Within r²SCAN+rVV10, the (110) facet of MgI2 (magnesium diiodide) in Ibam, orthorhombic is found to have a surface energy of 0.09 J/m².
Within DFT-r2SCAN, the (114) facet of tetragonal strontium tungsten oxide is found to have a surface energy of 0.66 J/m².